Computed values

- TaAlPt4 (F-43m): DFT (LDA) (remark: doubtful: it includes the strain energy of another functional's geometry) ΔE_f -0.20 eV atom⁻¹
- SrHfCuAs2 (I-4m2, No. 119): vdW-DF2 ΔE_f -0.70 eV atom⁻¹
- MgSnO3 (C2/m, No. 12): SCAN+rVV10 (remark: doubtful: it includes the strain energy of another functional's geometry) ΔE_f -2.33 eV atom⁻¹
- BeCdSn2Sb2As2 (Fmm2, No. 42): DFT (r2SCAN) ΔE_f -0.11 eV atom⁻¹